Cu<sub>2</sub>CdSiSe<sub>4</sub> (I-4) by PET-OMAD-S (machine-learned potential) → lowest optical phonon at the zone centre (negative if imaginary) 51.48 cm⁻¹
HfW<sub>2</sub>TiO<sub>8</sub> (P2/m) by MACE-MPA-0 (machine-learned potential) (remark: doubtful: it relaxed to a cell whose proportions differ from the given one's by over 8%) → lowest optical phonon at the zone centre (negative if imaginary) -209.3 cm⁻¹
L10 PdMn by PBE (remark: not the ground state) → lowest optical phonon at the zone centre (negative if imaginary) 184.2 cm⁻¹
wurtzite zinc sulfide by r2SCAN (remark: doubtful) → lowest optical phonon at the zone centre (negative if imaginary) 92.82 cm⁻¹